According to DFT-LDA, La2Pt3Pd3 (P-4m2) (-1% biaxial strain in the (100) plane) has a cell volume per atom of 18 A^3/atom.
According to DFT (PBEsol), AuPdSn2 (No. 162) (at a pressure of 6 GPa) has a volumetric strain of -4.762 %.
According to DFT (PBEsol), SrAgSBr (No. 129) has an E_f of -1.2 eV per atom.
At the DFT (PBEsol) level, NaAsF6 (No. 148) shows an E_f of -2.4 eV per atom.
At the DFT-LDA level, Sc3AlN4 (No. 166) (-0.5% strain applied along the [11-20] axis) shows a strain-induced change in total energy of 0.317 meV atom⁻¹ and a σ (uniaxial, tension positive) of -2.015 GPa.
In experiments on AlN (P63mc), the static permittivity is 9 (wurtzite, at 1 MHz). At the DFT (PBE) level, 2H-AlN shows a static dielectric constant κ of 9.
According to DFT (PBEsol), PbWS4 (No. 88) has an elastic stiffness constant C33 of 45.22 GPa, an elastic stiffness constant C44 of 9.50 GPa, an isotropic Poisson ratio (VRH) of 0.371, an isotropic aggregate V_P of 3.102 km s⁻¹, a transverse sound velocity v_t of the polycrystalline aggregate of 1.405 km s⁻¹ and a Debye temperature derived from elastic moduli of 162.3 K.
At the DFT (PBE) level, Hf2SnO6 (No. 164) (remark: doubtful: it includes the strain energy of another functional's geometry) shows an E_f of -2.8 eV per atom.